Simulation summary

crystal & symmetry & case & theory & remark & result \\
\hline
orthorhombic Re$_3$B & Cmcm, orthorhombic & r2SCAN-optimized geometry with lattice parameters a < c < b & HSE06 & - & product of bulk resistivity and electron mean free path for current along a, with constant mean free path 7.34 ×10⁻¹⁶ Ω m²; resistivity–mean free path product for transport along b, constant-λ approximation 16.5 ×10⁻¹⁶ Ω m²; ρλ along the c axis at constant λ 8.29 ×10⁻¹⁶ Ω m²; ρλ (constant λ, from direction-averaged σ) 9.45 ×10⁻¹⁶ Ω m² \\
Rh6Sn4B & P63/mmc & r2SCAN structure & HSE06 & - & product of bulk resistivity and electron mean free path for current along a, with constant mean free path 50.8 ×10⁻¹⁶ Ω m²; ρλ along the c axis at constant λ 21.4 ×10⁻¹⁶ Ω m²; ρλ (constant λ, from direction-averaged σ) 34.9 ×10⁻¹⁶ Ω m² \\
LaPdGa6 & P4/mmm & r2SCAN structure & LAK & - & product of bulk resistivity and electron mean free path for current along a, with constant mean free path 14.9 ×10⁻¹⁶ Ω m²; ρλ along the c axis at constant λ 33.0 ×10⁻¹⁶ Ω m²; ρλ (constant λ, from direction-averaged σ) 18.2 ×10⁻¹⁶ Ω m² \\
monoclinic Y$_2$Al$_3$Si$_2$ & C2/m, monoclinic & r2SCAN-relaxed structure, b < c < a & r2SCAN & - & ρλ (constant λ, from direction-averaged σ) 19.6 ×10⁻¹⁶ Ω m² \\
SrTl2 & P63/mmc & r2SCAN structure & HSE06 & - & product of bulk resistivity and electron mean free path for current along a, with constant mean free path 44.2 ×10⁻¹⁶ Ω m²; ρλ along the c axis at constant λ 47.3 ×10⁻¹⁶ Ω m²; ρλ (constant λ, from direction-averaged σ) 45.2 ×10⁻¹⁶ Ω m² \\
β-MgPd3 & Pm-3m & - & TASK & not checked against measurements & resistivity–mean free path product, constant-λ approximation 9.06 ×10⁻¹⁶ Ω m² \\
Ni3Sn & P63/mmc & - & PBEsol & not checked against measurements & product of bulk resistivity and electron mean free path for current along a, with constant mean free path 19.5 ×10⁻¹⁶ Ω m²; ρλ along the c axis at constant λ 7.35 ×10⁻¹⁶ Ω m²; (ρ₀λ)_avg, average over transport directions, constant mean free path 12.6 ×10⁻¹⁶ Ω m² \\
Cu3Au-type LiAu$_3$ & - & DFT-r2SCAN optimised crystal structure & PBEsol & - & resistivity–mean free path product, constant-λ approximation 12.8 ×10⁻¹⁶ Ω m² \\
monoclinic Sc$_3$RhC$_4$ & C2/m, monoclinic & r2SCAN cell and atomic positions, with b > a > c & HSE06 & - & ρλ (constant λ, from direction-averaged σ) 43.7 ×10⁻¹⁶ Ω m² \\
orthorhombic LuSi & Cmcm, orthorhombic & - & TASK & not checked against measurements & product of bulk resistivity and electron mean free path for current along a, with constant mean free path 50.1 ×10⁻¹⁶ Ω m²; resistivity–mean free path product for transport along b, constant-λ approximation 32.9 ×10⁻¹⁶ Ω m²; ρλ along the c axis at constant λ 7.50 ×10⁻¹⁶ Ω m²; (ρ₀λ)_avg, average over transport directions, constant mean free path 16.3 ×10⁻¹⁶ Ω m² \\
orthorhombic SrPdGa$_3$ & Cmcm, orthorhombic & r2SCAN cell and atomic positions, with b > a > c & r2SCAN & - & product of bulk resistivity and electron mean free path for current along a, with constant mean free path 20.0 ×10⁻¹⁶ Ω m²; resistivity–mean free path product for transport along b, constant-λ approximation 27.1 ×10⁻¹⁶ Ω m²; ρλ along the c axis at constant λ 18.6 ×10⁻¹⁶ Ω m²; ρλ (constant λ, from direction-averaged σ) 21.3 ×10⁻¹⁶ Ω m² \\
Hf5Ge3 & P63/mcm & r2SCAN structure & r²SCAN + SOC & - & product of bulk resistivity and electron mean free path for current along a, with constant mean free path 32.7 ×10⁻¹⁶ Ω m²; ρλ along the c axis at constant λ 15.9 ×10⁻¹⁶ Ω m²; ρλ (constant λ, from direction-averaged σ) 24.2 ×10⁻¹⁶ Ω m² \\
ScNiC2 & P4/nmm & r2SCAN structure & PBEsol & - & product of bulk resistivity and electron mean free path for current along a, with constant mean free path 13.2 ×10⁻¹⁶ Ω m²; ρλ along the c axis at constant λ 11.5 ×10⁻¹⁶ Ω m²; ρλ (constant λ, from direction-averaged σ) 12.6 ×10⁻¹⁶ Ω m² \\
Ta2Co & I4/mcm & r2SCAN structure & PBEsol & - & product of bulk resistivity and electron mean free path for current along a, with constant mean free path 12.4 ×10⁻¹⁶ Ω m²; ρλ along the c axis at constant λ 12.3 ×10⁻¹⁶ Ω m²; ρλ (constant λ, from direction-averaged σ) 12.4 ×10⁻¹⁶ Ω m² \\
Hf5CuPb3 & P63/mcm & r2SCAN structure & PBEsol & - & product of bulk resistivity and electron mean free path for current along a, with constant mean free path 37.7 ×10⁻¹⁶ Ω m²; ρλ along the c axis at constant λ 9.51 ×10⁻¹⁶ Ω m²; ρλ (constant λ, from direction-averaged σ) 19.0 ×10⁻¹⁶ Ω m² \\
LiBaGe2 & Pnma & r2SCAN structure, axes b < a < c & HSE06 & - & product of bulk resistivity and electron mean free path for current along a, with constant mean free path 24.1 ×10⁻¹⁶ Ω m²; resistivity–mean free path product for transport along b, constant-λ approximation 30.3 ×10⁻¹⁶ Ω m²; ρλ along the c axis at constant λ 369 ×10⁻¹⁶ Ω m²; ρλ (constant λ, from direction-averaged σ) 38.9 ×10⁻¹⁶ Ω m² \\